Within DFT (r2SCAN), the ruthenium-containing Σ = 7 (321)[-111] symmetrical tilt boundary in face-centred cubic Cu (substitutional at Cu site, 4.18 solute atoms/nm²) (remark: the functionals differ on the solute's moment) is found to have a magnetic moment of the Ru solute of 0.78 μB.